Calculated properties

rock salt nickelous oxide
functional: DFT (r2SCAN)
remark: not the ground state
Debye temperature from elastic wave velocities: 608.6 K
experimental value: Debye temperature 578 K (NaCl type, from elastic constants)

rock salt indium mononitride [No. 225]
functional: GFN1-xTB (tight binding)
Debye temperature from elastic wave velocities: 423.2 K
experimental value: InN (P63mc): Debye temperature 660 K (298 K)

ordered Sn0.2Si0.8 [No. 12]
functional: PET-OMat-S (machine-learned potential)
Debye temperature from elastic wave velocities: 424.4 K

BaLiTeF [P4/nmm]
functional: PBE+D3(BJ)
Debye temperature from elastic wave velocities: 256.6 K

HgTe [F-43m]
functional: DFT-PBEsol
Debye temperature from elastic wave velocities: 138.3 K
experimental value: Debye temperature 143 K (cubic)

MgCaAsBr [No. 25]
functional: DFT-PBE
Debye temperature from elastic wave velocities: 157.0 K

Al4P2AsSb [Pm]
functional: PET-OMat-S+D3(BJ) (machine-learned potential)
Debye temperature from elastic wave velocities: 382.5 K

ordered Si0.5Ge0.5 [No. 119]
functional: DFT-PBEsol
Debye temperature from elastic wave velocities: 447.3 K